Simulation summary

formula	symmetry	theory	result	experiment
PbFeO$_3$	R3	r2SCAN	ρ 8.43 g cm⁻³; formation energy ΔE$_{cp}$ relative to the most competing phases 81 meV per atom; crystal binding energy relative to isolated atoms 4.52 eV per atom	-
BaMgHgAs$_2$	P3m1	r²SCAN+rVV10	ρ 6.32 g cm⁻³; formation energy ΔE$_{cp}$ relative to the most competing phases 7 meV per atom; crystal binding energy relative to isolated atoms 3.05 eV per atom	-
(SeCl$_3$)(SO$_3$Cl)	P2$_1$	r²SCAN+D4	ρ 2.50 g cm⁻³; formation energy ΔE$_{cp}$ relative to the most competing phases 13 meV per atom	-
B20 cobalt monosilicide	P2$_1$3	r2SCAN	ρ 6.86 g cm⁻³; crystal binding energy relative to isolated atoms 5.18 eV per atom; DOS at E$_F$ 0.14 per eV per atom	density 6.571 g/cm³ (FeSi type, X-ray)